Compound  Case  Method  Unpaired electrons (charge +1)
R-Nb$_{2}$O$_{5}$  oxygen-site nitrogen, site multiplicity 4, Wyckoff letter i, coordinates 0.15, 0, 0.51  r²SCAN with HSE06 band edges  0.00